| compound | space group | system | functional | remark | result | measured |
|---|---|---|---|---|---|---|
| Hf3ZrO8 | I-42m | - | r2SCAN meta-GGA | - | calculated widest gap near the Fermi level 5.024 eV; calculated gap between filled and empty levels 5.024 eV | - |
| SnSiO<sub>4</sub> | Cmmm, No. 65 | N substitutional on O (4-fold site), with 6.25% nitrogen | PBE0@PBE | - | calculated widest gap near the Fermi level 4.027 eV; calculated gap between filled and empty levels 4.027 eV; net spin moment of the cell 1 μB; largest spin moment on one atom 0.310 μB | - |
| GaB<sub>4</sub>P<sub>5</sub> | Cm, No. 8 | Be substitutional on B (site 2 of 4), site fraction 1/12 | GFN1-xTB (tight binding) | - | calculated widest gap near the Fermi level 1.107 eV; calculated gap between filled and empty levels 0.000 eV | - |
| BaSi<sub>6</sub>N<sub>8</sub> | Imm2, No. 44 | S substitutional on N (site 3 of 3), site fraction 1/16 | HSE03 | doubtful: the moment doesn't fit the electron count, so bands are partly filled on this k-mesh | calculated widest gap near the Fermi level 3.435 eV; calculated gap between filled and empty levels 0.000 eV; net spin moment of the cell 0.749 μB; largest spin moment on one atom 0.020 μB | - |
| Ge<sub>3</sub>Si | R3m, No. 160 | neutral Ge-on-Si antisite defect, 28 atoms/cell | DFT-LDA | - | calculated widest gap near the Fermi level 0.225 eV; calculated gap between filled and empty levels 0.225 eV | - |
| Zr3SiO8 | Cmmm | - | HSE06 hybrid DFT | - | calculated widest gap near the Fermi level 4.094 eV; calculated gap between filled and empty levels 4.094 eV | - |
| β-aluminum trifluoride | - | - | PW91 | - | calculated widest gap near the Fermi level 7.449 eV; calculated gap between filled and empty levels 7.449 eV | AlF3 (R-3c): band gap = 11.0 eV (approximate value) |
| WMoSe<sub>2</sub>Te<sub>2</sub> | P-6m2, No. 187 | - | r2SCAN+rVV10 | - | calculated widest gap near the Fermi level 0.672 eV; calculated gap between filled and empty levels 0.672 eV | - |